Calculated properties

Within r2SCANh, a neutral Si vacancy (site 2 of 3) in SiSn (P3m1) (24-atom cell) (remark: doubtful: the step to a band edge, which was taken from another method's bands, may not hold here) is found to have a theoretical energy separation between the highest filled and lowest empty states of 0.000 eV.
Within r2SCAN, the (111) surface of TiGa3 (Pm-3m) (11.4 Å film) is found to have an E_vac − EF of 4.32 eV.
Sc2InAl3N6 (No. 157) was studied in PBEsol, where its mh* (harmonic average over directions) equals 3.362 mₑ, its Voigt–Reuss–Hill shear modulus equals 67.06 GPa, its VRH-averaged elastic modulus E equals 177.2 GPa, its elastic constant C11 equals 258.5 GPa and its elastic constant C12 equals 110.9 GPa.
Within PBE+D3(BJ), a nanosheet of HfZrTiSe6 (No. 146) (2 monolayers) is found to have a cleavage energy of 0.49 J/m2.
Cd2Sn2AsP3 (No. 5) was studied in r2SCAN, where its lattice constant a equals 13.12 angstrom, its length of lattice vector b equals 5.973 angstrom and its unit-cell edge length c equals 6.002 angstrom.
Within PBEsol, KNa2TaNb2O9 (No. 6) is found to have an average volume per atom of 12.5 Å³ per atom.
In2GaP2As (Cm) was studied in PBE (remark: doubtful: the gap is so narrow that the bands may be inverted), where its average electron effective mass equals 0.02 mₑ.
Within PBE, ordered Sc0.75In0.25N (No. 12) is found to have an average volume per atom of 11.9 Å³ per atom.
Within HSEsol, the (11-20) surface plane of CuPt-ordered Ga0.5Al0.5As (8.1 Å thick film) is found to have an ionization energy of 5.64 eV.
A nanosheet of SnBiSbTe4 (No. 160) (2 monolayers) was studied in WC (remark: doubtful), where its ionization energy equals 4.77 eV.
Within PW91, TiNi4As2 (No. 136) is found to have a density of states within about 0.4 eV of the Fermi energy of 0.806 states/eV per atom.
Within rigid-ion Morse (force field), the (100) surface of TiSnO4 (I-4m2) (3.8 Å film) is found to have a γ_surf of 1.59 J/m2.
A film with its surfaces parallel to the (111) planes of molybdenum (roughly 13 angstroms thick) was studied in PBEsol, where its E_vac − EF equals 3.60 eV.
Within PBE, the (100) surface of GdCuAs2 (P4/nmm) (7.9 Å film) is found to have a γ_surf of 1.00 J/m2.
TiVSi4 (Amm2) was studied in BLYP (remark: doubtful: it includes the strain energy of another functional's geometry), where its formation energy per atom equals -0.10 eV atom⁻¹.
A film with its surfaces parallel to the (110) planes of gallium arsenide (approx. thickness 8 Å, N instead of the outermost As) was studied in revPBE (remark: doubtful: the gap is so narrow that the bands may be crossed or inverted), where its theoretical Eg^dir equals 0.031 eV.